Calculated properties

β-Si3N4 (0001) facet functionalized with NH2 at 6.0/nm² and NH at 6.0/nm², N atom (in C4H13N2Si; bonded to 2 H and Si; accepting an H bond from N) of the adsorbed product of the step N-SiH2(NHtBu)* + NH2 → N-SiH(NH2)(NHtBu)* + H (earlier: SiH2(NHtBu)2 binds at N-H and loses NHtBu as tBuNH2), θ = 0.67 nm⁻²
functional: r2SCAN ΔSCF on r2SCAN+rVV10 geometries
remark: its lab check passed, but had no case like this; the product may have lower forms
N 1s core ionization energy (relative to the vacuum level of the surface with no adsorbate, calibrated using one experimental peak): 402.78 eV
N 1s binding energy shift relative to the substrate peak: 2.36 eV
initial-state part of BE(N 1s) − BE(substrate N 1s): 1.11 eV
final-state term of ΔE_B(N 1s) relative to the substrate peak: 1.25 eV

Si(100)-(2×1), with one OH and one H on each dimer, and every OH on the same side of the row, N atom (bonded to 2 C and Al; accepting an H bond from O) of intact adsorbed Al(NMe2)3, coverage 0.85 per nm²
functional: HSE06 ΔSCF on r2SCAN+rVV10 geometries
remark: its lab check passed, but had no case like this; the surface is metastable, as it has a lower form; at best metastable, as a reacted form is lower
N 1s core ionization energy (relative to the vacuum level of the surface with no adsorbate, calibrated using one experimental peak): 402.39 eV

HfO2(-111) (monoclinic, fluorinated, F coverage 18.3 nm⁻²), N atom (bonded to 2 C and Si) of intact adsorbed SiH(NMe2)3, θ = 0.76 nm⁻²
functional: HSE06 ΔSCF on r2SCAN+rVV10 geometries
remark: its lab check passed, but had no case like this; the surface is metastable, as it has a lower form; a bond of the surface opens
N 1s core ionization energy (relative to the vacuum level of the surface with no adsorbate, calibrated using one experimental peak): 406.76 eV